## Zr5Sn3P (space group P63/mcm), (10-10) surface, ending in Sn over Zr
r²SCAN results
Sn surface-atom displacement along the outward normal, referenced to the slab center: 0.05 Å

## CsCl-type YRh(100) surface, a half-occupied layer of Rh termination above Y
r²SCAN results
Rh surface-atom displacement along the outward normal, referenced to the slab center: -0.49 Å